{"formula": "Ni at the [12̄10](101̄2) STGB in hcp Ru (tilt axis [12̄10], boundary plane (101̄2))", "case": "one solute atom per 0.69 nm²", "xc": "DFT (PBEsol)", "remark": "only its sign in r2SCAN was checked against measurements", "Rice-Wang change in the work of separation per solute atom (negative if embrittling) (solute left where the cleavage finds it) [eV]": 0.11}